Fe3Pt2Pd(110) (P4/mmm), thickness t = 7.6 Å
functional: PBEsol
E_surf: 2.45 J m⁻²

Hf2Ru(110) (P4/mmm), thickness t = 6.8 Å
functional: PET-MAD-S 1.6 (machine-learned potential)
E_surf: 2.25 J m⁻²

Sr2NiO3Cl(100) (P4/nmm), thickness t = 7.6 Å
functional: HISS
remark: doubtful: it includes the strain energy of another functional's geometry
E_surf: 0.71 J m⁻²

TiW8(100) (I4/mmm), thickness t = 9.5 Å
functional: PBEsol
E_surf: 4.46 J m⁻²

NbV5(10-10) (P-3m1), thickness t = 7.4 Å
functional: AM05
remark: doubtful: it includes the strain energy of another functional's geometry
E_surf: 3.02 J m⁻²

Au2AgZn(10-10) (R-3m), thickness t = 8.4 Å
functional: r2SCAN+SOC
remark: doubtful: it includes the strain energy of another functional's geometry
E_surf: 0.91 J m⁻²

TiMo6 (Fmmm), (001) surface, 15.4 Å film
functional: r2SCAN
E_surf: 3.05 J m⁻²

K2OsBr6 (dipotassium hexabromoosmate) (C2/m), (110)-oriented surface, thickness t = 17.6 Å
functional: r2SCAN
E_surf: 0.08 J m⁻²

Zr2PtSi2(100) (P4/mbm), thickness t = 12.7 Å
functional: HSE06
remark: doubtful: it includes the strain energy of another functional's geometry
E_surf: 2.07 J m⁻²

Ni2InTe (Pbcm), (100) surface, 7.9 Å film
functional: HSE06
remark: doubtful: it includes the strain energy of another functional's geometry
E_surf: 1.24 J m⁻²

Cd2Zn3Se5 (I-4m2), (100) surface, 8.2 Å film
functional: LDA
remark: doubtful: it includes the strain energy of another functional's geometry
E_surf: 0.46 J m⁻²

LaZrNi2Ge2(11-20) (P-3m1), thickness t = 4.2 Å
functional: rev-vdW-DF2
remark: doubtful: it includes the strain energy of another functional's geometry
E_surf: 1.69 J m⁻²

Ru5Ir6Co(001) (Immm), thickness t = 11.3 Å
functional: r2SCAN
E_surf: 3.26 J m⁻²

L10 VPt(110), thickness t = 13.2 Å
functional: r2SCAN+SOC
E_surf: 2.85 J m⁻²

BaZn2Al5(100) (Immm), thickness t = 8.5 Å
functional: HSE06
remark: doubtful: it includes the strain energy of another functional's geometry
E_surf: 0.67 J m⁻²

MgTiIrGa (F-43m), (110) surface, 15.3 Å film
functional: r2SCAN
E_surf: 1.77 J m⁻²